Simulation summary

Compound & Case & Theory & Remark & Result \\
\hline
Mo(110)-(2×1)-O (θ = 1/2, 3-fold hollow sites) & C atom (bonded to 3 H and N; one of 2 alike) of intact adsorbed HNMe2, θ = 0.89 nm⁻² & r2SCAN ΔSCF on r2SCAN+rVV10 geometries & its lab check passed, but had no case like this & C 1s binding energy (referenced to the Fermi level, calibrated to one measured line) 285.74 eV \\
(101) face of alpha-cristobalite SiO$_2$ with 2.4 O-bound trimethylsilyl groups and 2.4 OH groups per square nanometre & C atom (in C5H8O2; bonded to 3 H and C; one of 2 alike) of reacted acetylacetone (enol) (turned into C6H11O2 (with CH3 from the slab, on Si)), θ = 0.61 nm⁻² & PBEsol ΔSCF on r2SCAN+rVV10 geometries & its lab check passed, but had no case like this; one of several forms of this termination; other products may be lower & C 1s binding energy (referenced to the vacuum level of the adsorbate-free surface, calibrated to one measured line) 289.33 eV \\
bare W(110) & C atom (bonded to 2 H, O and C) of intact adsorbed EtOH, coverage 0.88 per nm² & r2SCAN ΔSCF on r2SCAN+rVV10 geometries & its lab check passed, but had no case like this & C 1s binding energy (referenced to the Fermi level, calibrated to one measured line) 286.79 eV \\
gaseous pentamethylcyclopentadiene (C5Me5H) & C atom (bonded to H and 3 C), isolated-molecule calculation & r2SCAN ΔSCF on r2SCAN+rVV10 geometries & - & C 1s CEBE (vs. vacuum, calibrated to one measured line) 290.20 eV; C 1s binding energy shift relative to C bonded to 4 H in gas-phase CH$_4$ -0.64 eV; C 1s initial-state shift vs. C bound to 4 H in CH$_4$(g) 0.56 eV; final-state relaxation contribution to the C 1s chemical shift from carbon bonded to 4 hydrogen atoms in the free CH$_4$ molecule -1.20 eV \\
clean Rh(111) & C atom (bonded to N and 2 C, and to Rh of the surface; one of 2 alike) of intact adsorbed benzotriazole, θ = 1.01 nm⁻² & r2SCAN ΔSCF on r2SCAN+rVV10 geometries & its lab check passed, but had no case like this & C 1s binding energy (referenced to the Fermi level, calibrated to one measured line) 285.34 eV \\
O(2×2)/Ru(0001) surface with hcp-site O at 1/4 ML coverage & C atom (in CO; bonded to O, and to Ru of the surface) of reacted COS (split into CO (on Ru) and S (on Ru)), θ = 0.99 nm⁻² & r2SCAN ΔSCF on r2SCAN+rVV10 geometries & its lab check passed, but had no case like this; other products may be lower & C 1s binding energy (referenced to the Fermi level, calibrated to one measured line) 285.58 eV \\
bare Pnma-NiSi(010) (shortest cell edge along b) & C atom (in CH3; bonded to 3 H, and to Si of the surface) of reacted AlMe3 (split into C2H6Al (on Ni and Si) and CH3 (on Si)), θ = 0.89 nm⁻² & r2SCAN ΔSCF on r2SCAN+rVV10 geometries & its lab check passed, but had no case like this; the thin slab distorts; the surface is metastable, as it has a lower form; other products may be lower & C 1s binding energy (referenced to the Fermi level, calibrated to one measured line) 283.53 eV \\
hydroxylated hexagonal La$_2$O$_3$(0001) with a surface OH concentration of 10.0 × 10¹⁴ cm⁻² & C atom (in C6H16HfN2; bonded to 2 H, N and C; one of 2 alike) of the adsorbed product of the step O-H* + O-Hf(NEtMe)3* → (O)2Hf(NEtMe)2* + HNEtMe (earlier: Hf(NEtMe)4 binds at O-H and loses NEtMe as HNEtMe), θ = 0.83 nm⁻² & r2SCAN ΔSCF on r2SCAN+rVV10 geometries & its lab check passed, but had no case like this; one of several forms of this termination; the surface is metastable, as it has a lower form; the product may have lower forms; a little less sure, as it converged slowly & C 1s binding energy (referenced to the vacuum level of the adsorbate-free surface, calibrated to one measured line) 289.17 eV \\
bare, unpassivated (10-10) AlN & C atom (in CH3In; bonded to 3 H and In) of reacted InMe3 (split into CH3In (on N) and 2 × CH3 (on Al)), θ = 1.08 nm⁻² & PBEsol ΔSCF on r2SCAN+rVV10 geometries & its lab check passed, but had no case like this; other products may be lower & C 1s binding energy (referenced to the vacuum level of the adsorbate-free surface, calibrated to one measured line) 289.57 eV \\
a-Si$_3$N$_4$ with 4.3 NH$_2$ sites and 4.3 NH sites per nm² of surface & C atom (in C9H10O2Ru; bonded to 3 H and C) of reacted RuCpEt(CO)2 (inserted into a surface Si-N bond), θ = 0.86 nm⁻² & r2SCAN ΔSCF on r2SCAN+rVV10 geometries & its lab check passed, but had no case like this; one small patch, and a learned potential made the glass; the surface is metastable, as it has a lower form; other products may be lower & C 1s binding energy (referenced to the vacuum level of the adsorbate-free surface, calibrated to one measured line) 288.29 eV \\
amorphous HfO$_2$ bearing 6.7 OH groups per square nanometer & C atom (bonded to 3 F and C; C-F 1.33 to 1.38 Å, C-C 1.51 Å) of intact adsorbed hexafluoroacetylacetone (enol), θ = 0.84 nm⁻² & HSE06 ΔSCF on r2SCAN+rVV10 geometries & its lab check passed, but had no case like this; one small patch, and a learned potential made the glass; at best metastable, as a reacted form is lower; a bond of the surface opens; less sure, as electrons probably drifted into a level that the hole pulls down & C 1s binding energy (referenced to the vacuum level of the adsorbate-free surface, calibrated to one measured line) 297.84 eV \\
gaseous dicarbonyl(cyclopentadienyl)(ethyl)ruthenium (RuCpEt(CO)2) & C atom (bonded to O and Ru; one of 2 alike), isolated-molecule calculation & RPBE ΔSCF on r2SCAN+rVV10 geometries & its lab check passed, but lacked some of these elements & C 1s CEBE (vs. vacuum, calibrated to one measured line) 292.38 eV; C 1s binding energy shift relative to C bonded to 4 H in gas-phase CH$_4$ 1.54 eV \\